Calculated properties

At the r2SCAN+rVV10 on r2SCAN geometries level, interstitial Ru in amorphous GeSe (lowest-energy site per supercell, averaged over supercells) (remark: not checked against measurements; a learned potential made the glass; a charge between them is left out, as it didn't stay on the guest) shows a (0/2+) CTL above the VBM of 0.19 eV.
At the HSE06 level, zirconium-site titanium paired with oxygen-site carbon in monoclinic zirconium oxide (most favourable atomic arrangement for each defect charge) (remark: its two charges lie on unlike sites or axes; not checked against measurements) shows a (2-/2+) CTL above the VBM of 3.24 eV, a rate of change with pressure of ET − EV for the (+2/-2) level of 8 meV/GPa and a d(EC − ET)/dp, +2/-2 level of -11 meV/GPa.
According to r2SCAN, a zinc vacancy defect paired with oxygen-site nitrogen in InGaZnO4 (IGZO) [P2/m] (with an ordered cation distribution, O site with local environment 2 Ga + 2 Zn, mean neighbour distance 2.03 Å, net spin moment 0 μB when the charge is -1 and 1 μB when it is -2, in a metastable geometry when it is -1) (remark: one charge is never the lowest (negative U); a lower electronic state was found; this method missed its lab check) has a (2-/-) CTL above the VBM of 0.16 eV and a (2-/-) CTL below the CBM of 1.63 eV.
At the r2SCAN level, interstitial carbon paired with carbon-site sulfur in 4H-silicon carbide (at a hexagonal (h) C lattice site, total spin moment 1 μB in the +1 charge state and 0 μB in the 0 charge state, a metastable rather than ground state in the 0 charge state) (remark: this method missed its lab check) shows a (0/+) CTL above the VBM of 1.28 eV and a (0/+) CTL below the CBM of 1.33 eV.
According to DD-RSH-CAM, silicon-site boron in zircon (ZrSiO4) (remark: this method missed its lab check) has a (0/+) CTL above the VBM of 2.12 eV, a (0/+) CTL below the CBM of 5.88 eV, a (-/0) CTL above the VBM of 2.46 eV and a (-/0) CTL below the CBM of 5.54 eV.
According to r2SCAN, interstitial In in amorphous HfO2 (lowest-energy site per supercell, averaged over supercells) (remark: not checked against measurements; a learned potential made the glass) has a (+/3+) CTL above the VBM of 2.49 eV.
At the DD-RSH-CAM level, manganese in an interstitial position in cubic yttrium(III) oxide (remark: a lower state may be missing; not converged with the cell's size; less sure for a partly filled d or f shell; a charge may not be stable; the carriers may be the host's own; the host's gap may be too wide; this method missed its lab check) shows a (3-/2-) CTL above the VBM of 7.01 eV and a (3-/2-) CTL below the CBM of 0.07 eV.
According to G0W0 from r2SCAN + r2SCAN relaxation energies, interstitial O in MgZn3Se4 [P-43m] (an ordered alloy) (remark: a lower state may be missing; the host's gap may be too narrow; not converged with the cell's size; not checked against measurements) has a (0/+) CTL above the VBM of 0.12 eV and a (2-/0) CTL above the VBM of 2.03 eV.